A Ta atom (in C8H24N4Ta; bonded to 4 N, and to N of the surface) of the adsorbed product of the step N-H* + Ta(NMe2)5 → N-Ta(NMe2)4* + HNMe2 on NH2/NH-terminated β-Si3N4(0001) with 6.0 NH2 nm⁻² and 6.0 NH nm⁻² (0.67 nm⁻² coverage) was studied in r2SCAN ΔSCF on r2SCAN+rVV10 geometries (remark: not checked against measurements; the product may have lower forms; less sure for a transition metal in a compound), where its core-level Ta 4f7/2 binding-energy shift (relative to Ta bonded to 5 N in gaseous Ta(NMe2)5) equals -0.82 eV, its initial-state part of the Ta 4f7/2 shift (relative to Ta bonded to 5 N in gaseous Ta(NMe2)5) equals -0.05 eV and its final-state (screening) part of the Ta 4f7/2 shift (relative to Ta bonded to 5 N in gaseous Ta(NMe2)5) equals -0.77 eV. Within r2SCAN ΔSCF on r2SCAN+rVV10 geometries, a surface Ta atom (bonded to 5 N, and to O of the adsorbate; 0.1 Å below the adsorbate-free surface's top heavy atom; Ta-N 1.96 to 2.72 Å, Ta-adsorbate O 1.92 Å) beside reacted O3 (split into 3 × O (on Ta)) on clean, distorted cubic TaN(100) surface (0.65 nm⁻² coverage) (remark: its lab check passed, but had no case like this; the thin slab distorts; the surface is metastable, as it has a lower form; the slab is probably too thin, so it may be 0.4 eV off; other products may be lower) is found to have a core-level Ta 4f7/2 binding-energy shift (relative to the substrate's own line) of 0.32 eV, an initial-state part of the Ta 4f7/2 shift (relative to the substrate's own line) of -0.02 eV and a final-state (screening) part of the Ta 4f7/2 shift (relative to the substrate's own line) of 0.34 eV.